DFT results

* CAtN (space group R3m): HSE06+D3 computed band gap 5.10 eV
* Mn2CoN (space group P-6m2), on the lattice of Mn2IrN: BLYP computed band gap 0.00 eV
* ordered In0.5Ga0.25Al0.25O (space group I-4): B1WC computed band gap 2.47 eV
* Ti2PtNiSi2 (space group R3m): mBEEF computed band gap 1.00 eV
* Zr2Mo2CN3 (space group Imm2), -0.5% uniaxial strain along [010]: SOGGA computed band gap 0.00 eV
* NiAs-type NbS (space group P63/mmc), +3% uniaxial strain along [1-100], other dimensions held: HSE12 computed band gap 0.00 eV
* Na6CrFeSi2C2O14 (space group Pm), +2.25% shear strain between [010] and [100]: r²SCAN (remark: not the ground state) computed band gap 1.43 eV
* Co3PtNi2 (space group I41/amd): r2SCAN-L computed band gap 0.00 eV
* Ti2FeRuCo2Al2 (space group P-4m2): PBEsol computed band gap 0.00 eV
* In2Al4N5Sb (space group P3m1): HSE06 computed band gap 0.00 eV
* Mg2Sc2Co (space group I4/mmm), at 2 GPa: LAK computed band gap 0.00 eV
* Sc2OS2 (space group P4/nmm): rev-vdW-DF2 computed band gap 0.00 eV